r2SCAN+rVV10 gives V₂TiO₇ (P2₁/m) a bulk modulus B_0 of 64 GPa. HSE06 predicts that YTlTe₂ (R3̄m) has a total magnetic moment per atom of 0.00 μB/atom.